Computed values

Task: estimate the r²SCAN result for AlSb(001) with an YNi₃ overlayer.
Answer: interfacial energy 0.19 J m-2